## Re<sub>2</sub>SSe<sub>3</sub>, 2D form, on the lattice of W2SSe3
PBEsol results
remark: doubtful
E<sub>vac</sub> − E<sub>F</sub>: 4.34 eV

## VS2, sheet
LDA results
E<sub>vac</sub> − E<sub>F</sub>: 6.23 eV

## CuBi<sub>2</sub>S<sub>4</sub>, 2D form, on the lattice of MnBi2S4
LDA results
E<sub>vac</sub> − E<sub>F</sub>: 6.14 eV

## molybdenum ditelluride, 2D form
r2SCAN results
E<sub>vac</sub> − E<sub>F</sub>: 4.66 eV

## RuBr3, sheet
PBE results
E<sub>vac</sub> − E<sub>F</sub>: 5.45 eV

## TaWSe<sub>4</sub>, 2D form
PBEsol results
E<sub>vac</sub> − E<sub>F</sub>: 5.36 eV

## Bi<sub>3</sub>Se<sub>4</sub>, 2D form
rSCAN results
E<sub>vac</sub> − E<sub>F</sub>: 4.70 eV

## MoReS<sub>4</sub>, 2D form
revPBE results
E<sub>vac</sub> − E<sub>F</sub>: 4.38 eV

## cadmium oxide, 2D form
PBE+D3(BJ) results
remark: doubtful
E<sub>vac</sub> − E<sub>F</sub>: 4.61 eV

## MoS2, sheet, +1% biaxial strain in its plane
PBEsol results
E<sub>vac</sub> − E<sub>F</sub>: 5.80 eV

## Sn<sub>2</sub>Se<sub>3</sub>Te, 2D form, on the lattice of W2Se3Te
PBE results
remark: doubtful
E<sub>vac</sub> − E<sub>F</sub>: 4.99 eV

## GeSSe, sheet, -2% biaxial strain in its plane
PBE+D3(BJ) results
remark: doubtful
E<sub>vac</sub> − E<sub>F</sub>: 5.61 eV

## WReSe<sub>4</sub>, 2D form, +2.4% biaxial strain in its plane
r2SCAN results
E<sub>vac</sub> − E<sub>F</sub>: 5.00 eV

## MoVS<sub>4</sub>, 2D form
PBEsol results
E<sub>vac</sub> − E<sub>F</sub>: 6.00 eV

## MnHfPTe<sub>2</sub>, 2D form
PBE results
E<sub>vac</sub> − E<sub>F</sub>: 4.83 eV

## iridium oxide, 2D form
PBE results
E<sub>vac</sub> − E<sub>F</sub>: 6.56 eV

## VSnSe<sub>4</sub>, 2D form, -2% uniaxial strain in its plane, at right angles to a shortest lattice vector
PBEsol results
E<sub>vac</sub> − E<sub>F</sub>: 5.34 eV

## MnPTe<sub>3</sub>, 2D form, -1.5% biaxial strain in its plane
LDA results
E<sub>vac</sub> − E<sub>F</sub>: 4.44 eV

## AgGaSSe, 2D form
PBE results
remark: doubtful
E<sub>vac</sub> − E<sub>F</sub>: 5.59 eV

## titanium diselenide, 2D form, +3% biaxial strain in its plane
vdW-DF-cx results
E<sub>vac</sub> − E<sub>F</sub>: 5.51 eV

## VWS₂Se₂, two-dimensional crystal
PBE results
E<sub>vac</sub> − E<sub>F</sub>: 5.49 eV

## Nb<sub>2</sub>S<sub>3</sub>Se, 2D form, +1.2% biaxial strain in its plane
LDA results
remark: doubtful
E<sub>vac</sub> − E<sub>F</sub>: 6.20 eV

## SnSeTe, 2D form
revPBE results
remark: doubtful
E<sub>vac</sub> − E<sub>F</sub>: 4.78 eV

## Pd<sub>5</sub>AlI<sub>2</sub>, 2D form, +1.5% uniaxial strain in its plane, at right angles to a shortest lattice vector
PBEsol results
E<sub>vac</sub> − E<sub>F</sub>: 4.31 eV

## HfSeTe, 2D form, on the lattice of MoSeTe
HSE03 results
remark: doubtful: this k-mesh is coarse for a metal
E<sub>vac</sub> − E<sub>F</sub>: 4.56 eV

## YCI, 2D form, +1% uniaxial strain along a shortest lattice vector
PBE results
E<sub>vac</sub> − E<sub>F</sub>: 4.40 eV

## MoSnS<sub>2</sub>Se<sub>2</sub>, 2D form
vdW-DF-cx results
E<sub>vac</sub> − E<sub>F</sub>: 5.49 eV

## NbWTe₄, two-dimensional crystal
PBE results
E<sub>vac</sub> − E<sub>F</sub>: 4.90 eV

## PbTl<sub>2</sub>GeTe<sub>2</sub>, 2D form, -2.4% uniaxial strain along a shortest lattice vector
PBEsol results
E<sub>vac</sub> − E<sub>F</sub>: 5.05 eV

## CuCdAsBr, 2D form
PBEsol results
remark: doubtful
E<sub>vac</sub> − E<sub>F</sub>: 5.16 eV

## Mo2GeO2, sheet
MS2 results
E<sub>vac</sub> − E<sub>F</sub>: 4.66 eV

## SnZrSe<sub>2</sub>Te<sub>2</sub>, 2D form
r2SCAN results
remark: doubtful
E<sub>vac</sub> − E<sub>F</sub>: 5.66 eV